Simulation summary

We ran SCAN on trigonal CsAlAsH [P3m1] (+2.4% (0001) biaxial strain) and found that its average volume per atom is 25.4 Å3/atom.
When tetragonal LaZn3Al [I4mm] (under uniaxial strain of +1.6% in the [110] direction, other dimensions fixed) is calculated with DFT (PBEsol), the DOS within ~0.2 eV of E_F is 0.444 states/eV per atom, the total energy per atom referenced to zero strain is 1.598 meV per atom and the uniaxial stress (tension positive) is 1.956 GPa.